DFT results

tetragonal SrCu₂O₂ in I4₁/amd, under uniaxial strain of +2.25% in the [110] direction, other dimensions fixed | DFT (LDA) (remark: doubtful: the differences between the cells may be largely numerical noise or rounding) | electron effective mass m* 1.15 m_0
orthorhombic LuOBr in Pmmn, lattice parameters set to ScOBr values | rVV10 | electron effective mass m* 0.50 m_0
rhombohedral K₂InBiI₆ in R3 | DFT (LDA) | electron effective mass m* 0.28 m_0
monoclinic ZnWO₄ in P2/c, at 10 GPa | DFT (r2SCAN) | electron effective mass m* 1.45 m_0
Ca2B2SiO7 in P-421m, -2% uniaxial strain along [100] | GLLB-SC | electron effective mass m* 0.57 m_0
post-aragonite CaCO3 in Pmmn | r²SCAN+rVV10 (remark: doubtful) | electron effective mass m* 1.95 m_0
trigonal BeCd₅Te₆ in P3m1 | DFT (PBEsol) | electron effective mass m* 0.08 m_0
hexagonal WMo₃Se₈ in P-6m2 | DFT (LDA) | electron effective mass m* 0.55 m_0
orthorhombic KAsHf₂O₆ in Amm2, at 6 GPa | DFT (PBEsol) | electron effective mass m* 1.10 m_0
monoclinic Y₆ScInN₈ in P2/m, under uniaxial strain of +0.8% in the [100] direction | DFT (r2SCAN) | electron effective mass m* 0.28 m_0
tetragonal Pb₂CdO₃ in I4/mmm | vdW-DF-C09 | electron effective mass m* 0.37 m_0
C30H36Br2N2O4 in P-1, at 1.5 GPa | HSE06+D3(BJ) | electron effective mass m* 2.87 m_0
rhombohedral SrTl₂MoWO₈ in R3m | DFT (r2SCAN) | electron effective mass m* 2.12 m_0
monoclinic Cs₃RhClF₅ in Cm | vdW-DF-cx (remark: doubtful) | electron effective mass m* 3.49 m_0
rhombohedral CaInAsS in R3m | DFT (PBEsol) | electron effective mass m* 0.06 m_0
Zn8SeTe7 in Pmm2 | GLLB-SC | electron effective mass m* 0.11 m_0
fergusonite LaNbO₄, under +0.75% shear between [100] and [010] | DFT (r2SCAN) (remark: doubtful) | electron effective mass m* 1.33 m_0
orthorhombic SnO in Pmn2₁, biaxial ε_∥ = -0.5%, (100) plane | HSE06+D3(BJ) | electron effective mass m* 0.30 m_0
tetragonal LiIn₃As₂S₂ in P-4m2 | DFT (r2SCAN) | electron effective mass m* 0.09 m_0
C24H16S2 in P21/c | rVV10 | electron effective mass m* 2.15 m_0
C9H5N in P-1, at 1 GPa | HISS (remark: doubtful) | electron effective mass m* 2.04 m_0
2H-CuAlO2 in P63/mmc, +1.5% biaxial strain in the (10-10) plane, other dimensions held | AM05 | electron effective mass m* 0.61 m_0
monoclinic In₃Ga₄AlP₈ in Pm | DFT (PBEsol) | electron effective mass m* 0.11 m_0
Mg2AgGaTe3Se in Cm | hybrid DFT (HSE06) | electron effective mass m* 0.16 m_0
orthorhombic Hg₂ZnSSe₂ in Cmc2₁ | DFT (r2SCAN) (remark: doubtful: the gap is so narrow that the bands may be inverted) | electron effective mass m* 0.03 m_0
zinc-blende BeS in F-43m | optPBE-vdW | electron effective mass m* 0.38 m_0
rhombohedral HgCd₃S₄ in R3m | DFT (PBEsol) | electron effective mass m* 0.06 m_0
cubic Ti₄Rh₄Sb₃As in P-43m | DFT (r2SCAN) | electron effective mass m* 0.61 m_0
Ba2BiTaO6 in R-3 | hybrid DFT (HSE06) (remark: doubtful: the cell's symmetry or starting geometry may have kept it from a lower structure) | electron effective mass m* 0.49 m_0
trigonal Ag₂InGaO₄ in P-31m | DFT (PBEsol) | electron effective mass m* 0.30 m_0
tetragonal Li₂BaSiO₄ in I-42m, (100)-plane biaxial strain: +2%, cell clamped out of plane | DFT (r2SCAN) | electron effective mass m* 0.52 m_0
CaPb2Te3 in C2/c | DFT (PBEsol) (remark: doubtful) | electron effective mass m* 0.17 m_0